YbGdCu4 [I-4m2] was studied in DFT (PBEsol), where its volume equals 16.0 Å³/atom.

Within MS0, the (11-20) surface of SrSnS3 [R-3] (13.6 Å film) (remark: doubtful: it includes the strain energy of another functional's geometry) is found to have a surface formation energy of 0.32 J m-2.

Within hybrid DFT (HSE06), the Au_{In}^0 defect (4-fold site) in Sn3Au3CuIn2 [#156] (periodic cell with 36 atoms) is found to have a density of states N(E) averaged over approximately EF ± 0.4 eV of 0.314 states/eV per atom.

Within r2SCAN+rVV10, Cu substituting for Fe in FeCo2 [P-3m1] (1 in 12) (remark: doubtful: it includes the strain energy of another functional's geometry) is found to have a substitution energy of 0.75 eV.

Within PBEsol+DMFT, P substituting for V (site 1 of 3) in V5S8 [C2/m] (5% P) is found to have a long-time d-shell moment in the paramagnet (maximum over sites) of 2.126 μ_B and a largest instantaneous d-shell magnetic moment of 2.500 μ_B.

Within DFT (r2SCAN), a MoWNb2C4(11-20) slab [#156] (5.9 Å thick film) is found to have a density of states N(E) averaged over approximately EF ± 0.2 eV of 0.580 states/eV per atom.

Within DFT (LDA), the V_{Co}^0 defect in a sheet of PtCoSe4 (periodic cell with 36 atoms) (remark: doubtful) is found to have a work function of 5.46 eV.

Within DFT (r2SCAN), MgSbAs [Cmc21] is found to have a density of states N(E) averaged over approximately EF ± 0.4 eV of 0.134 states/eV per atom and a ΔE_mix vs. Cmce MgSb2 and Cmce MgAs2 of 15.95 meV/atom.

A neutral Rh-on-In antisite in Rh2InP [Pmmn] (32-atom cell, from the pure elements) was studied in hybrid DFT (HSE06) (remark: doubtful: it includes the strain energy of another functional's geometry), where its ΔEf equals 2.42 eV.

Within r2SCAN+D3(BJ), BaVS2O8 [R-3] is found to have a maximum site-projected spin moment of 2.453 μ_B.

Within DFT (LDA), the (010) surface of La2YIn3Te6 [C2/m] (20.0 Å film) is found to have an ionisation energy of 3.84 eV.

Within hybrid DFT (HSE06), CoVSi [#186] is found to have a density of states N(E) averaged over approximately EF ± 0.2 eV of 0.160 states/eV per atom.

A thin film exposing the (010) face of Zr2YCa3N6 (~10 Å thick ({11-20} of the parent hexagonal lattice), outermost Ca replaced by Cd) was studied in GAM, where its density of states N(E) averaged over approximately EF ± 0.2 eV equals 0.692 states/eV per atom.

Within DFT (PBEsol), Sr2Ca2Mg2P2BiSb [#8] is found to have a formation energy from the elements of -0.97 eV atom⁻¹.

The (100) surface of NiSeO3 [Pnma] (8.8 Å film) was studied in hybrid DFT (HSE06) (remark: not the ground state), where its E_vac − E_CBM equals 4.26 eV.

The (010) surface of Ca3Pd2Au [Cmmm] (22.2 Å film) was studied in MS-B86bl, where its work function equals 2.62 eV.